* NaAgGa2S2Te2 in C2: r²SCAN (remark: doubtful: two programs disagree under PBEsol) lattice constant b 10.65 Å, mean distance from the Ga site to its 2 nearest neighbours 2.305 Å
* MoN2F4 in P-1: rVV10 (remark: without LO-TO splitting) highest zone-center phonon 2321 cm-1
* Ta3Cu2 in I4/mmm, at 4 GPa: SOGGA11 theoretical band gap 0.00 eV
* W in Pm-3n, +1.2% biaxial strain in the (110) plane: r²SCAN theoretical band gap 0.00 eV [measured: unstrained W (β, Pm-3n): band gap = 0 eV (a metal, no gap)]
* Nb2PtAl3 in Cmmm, -1% biaxial strain in the (001) plane: PET-OMAD-S (machine-learned potential) lowest optical phonon at the zone centre (negative if imaginary) 91.01 cm⁻¹
* SrAg2Cu in R3m: MACE-MPA-0 (machine-learned potential) volume 24.1 Å³/atom
* Ag2Cu2TiSe4 in I-42m: r2SCAN+SOC volume 22.4 Å³/atom
* TiNiCo4 in F-43m, on the lattice of TiIrCo4: PBEsol+DMFT largest lasting moment of a d shell in the paramagnet 0.597 μB, largest instantaneous moment of a d shell 1.621 μB, mass enhancement of the quasiparticles 2.073